Within PBEsol, TaW2N3 (space group P4/mmm) (remark: without LO-TO splitting) is found to have a highest-frequency Γ mode without LO–TO splitting of 655 1/cm.
Within PBEsol, Sc2SeTe2 (space group #9) (sheared by +3% between the [010] and [001] axes) (remark: without LO-TO splitting) is found to have a highest-frequency Γ mode without LO–TO splitting of 277 1/cm.
Within LDA, ZrMoSe4 (space group P-6m2) (on the lattice of TiMoSe4) is found to have a lowest ω_opt(Γ) (< 0 if imaginary) of 24.12 1/cm.
Within LDA, Ag2GeSTe2 (space group #36) is found to have a theoretical band gap of 0.00 eV.
Ga2In2S3Se (space group #160) (ε_biax = +2% in the (0001) plane, all other strains zero) was studied in r2SCAN+D3(BJ), where its lowest ω_opt(Γ) (< 0 if imaginary) equals 19.18 1/cm.
Within MS0, SmNi2P2 (space group Fmmm) (remark: doubtful: the run may have ended in a false, metastable or unconverged electronic or spin state) is found to have a net magnetic moment μ of 0.22 μB per atom.
Se2TeZn3 (space group #25) was studied in r2SCAN, where its electron band mass equals 0.12 m_0.
Within PBEsol, In2LaSc4Te4Y (space group #107) is found to have a density of states within about 0.4 eV of the Fermi energy of 0.915 states/eV per atom and a maximum phonon frequency at Γ (simulation cell) of 263.6 1/cm.
C2PSbSc4 (space group #187) was studied in WC, where its density of states within about 0.2 eV of the Fermi energy equals 0.273 states/eV per atom.
Within HSE06, AuBiAs (space group P3m1) is found to have a formation enthalpy of 0.08 eV atom⁻¹.
AlCl6Cs2Li (space group #225) ((111)-plane biaxial strain: +2.25%) was studied in TASK, where its theoretical band gap equals 6.42 eV.
MoN2Zn (space group #194) was studied in PET-MAD-S 1.6 (machine-learned potential), where its formation enthalpy equals -0.46 eV atom⁻¹.
RbIBr (space group C2/m) was studied in PBEsol, where its Voigt–Reuss–Hill shear modulus equals 3.98 GPa, its E_Hill equals 10.45 GPa, its maximum phonon frequency at Γ (simulation cell) equals 178.3 1/cm, its ν (Hill average) equals 0.312, its aggregate compressional wave velocity VP equals 1.992 km s⁻¹ and its speed of sound (shear waves, polycrystal) equals 1.040 km s⁻¹.
Within PET-OMAD-S (machine-learned potential), AlB2InN4 (space group #6) is found to have a Voigt–Reuss–Hill shear modulus of 126.2 GPa, an E_Hill of 321.1 GPa, a ν (Hill average) of 0.272, an aggregate compressional wave velocity VP of 8.921 km s⁻¹, a speed of sound (shear waves, polycrystal) of 4.994 km s⁻¹ and a Debye temperature ΘD from the average sound velocity of 795.6 K.
Li2NbBiO6 (space group R-3) was studied in HSE06, where its theoretical band gap equals 2.98 eV.
YAg2Si2 (space group Fmmm) was studied in HSEsol, where its theoretical band gap equals 0.00 eV.